Computed values

According to r2SCAN with spin–orbit coupling, monoclinic Ag2F6Hf (space group C2/c) has a valence-band spin splitting Δ_v of 0.00 meV, a valence-band spin-splitting coefficient α of 0.00 eV Å, an energy separation of the spin-split conduction bands of 0.00 meV and a coefficient α of the linear-in-k spin splitting in the conduction band of 0.00 eV Å.

At the r2SCAN with spin–orbit coupling level, monoclinic FO4Sb3 (space group Cc) shows a valence-band spin splitting Δ_v of 3 meV, an energy separation of the spin-split conduction bands of 83 meV and a coefficient α of the linear-in-k spin splitting in the conduction band of 0.58 eV Å.

According to r2SCAN with spin–orbit coupling, trigonal GeMgO6Te (space group P-31c) has a valence-band spin splitting Δ_v of 0.00 meV, a valence-band spin-splitting coefficient α of 0.00 eV Å, an energy separation of the spin-split conduction bands of 0.00 meV and a coefficient α of the linear-in-k spin splitting in the conduction band of 0.00 eV Å.

At the r2SCAN with spin–orbit coupling level, triclinic PdC8O2N2H10I2 (space group P-1) shows a valence-band spin splitting Δ_v of 0.00 meV, a valence-band spin-splitting coefficient α of 0.00 eV Å, an energy separation of the spin-split conduction bands of 0.00 meV and a coefficient α of the linear-in-k spin splitting in the conduction band of 0.00 eV Å.